Calculated properties

a-Al₂O₃-coated a-InGaZnO₄, Ga atom (bonded to 4 O at 1.87 to 1.92 Å; 3.3 Å from the defect's centre; 0.5 Å into the amorphous InGaZnO4 from the interface) at a Ga vacancy with added 2 H (charge +1; 2.0 Å into the amorphous InGaZnO4 from the interface) in a stack by HSE06 ΔSCF (remark: atoms' shifts narrowly missed their lab check; one small model of the interface; includes a wider rearrangement of the stack) -> Ga 2p binding energy shift relative to the average inside the defect-free amorphous InGaZnO₄ 0.37 eV
amorphous phase of In-Ga-Zn-O with 2:3:1 cation stoichiometry, Ga atom (neighbours O at 1.82, 1.86, 1.88 and 1.91 Å; nearest metal Zn at 2.98 Å; 2.56 Å from the defect) at interstitial H (charge +1; as a hydroxyl; nearest metals Ga at 2.4 Å, Ga at 2.5 Å, Ga at 2.6 Å, In at 2.8 Å and Zn at 2.8 Å) by r2SCAN ΔSCF (remark: not checked against measurements; a learned potential made the glass; without the cell's charged background, about 0.2 eV higher per unit of positive charge) -> ΔE_B(Ga 2p) with respect to the pristine-film Ga average 0.26 eV